Compound; Symmetry; Functional; Remark; Energy of mixing from HfZr2TiO8 and HfZr2TiS8 in the C222 structure [meV/atom]
HfZr2TiS6O2; C2; HSE06; doubtful: the cell and its end members may not have kept one structure; 210.1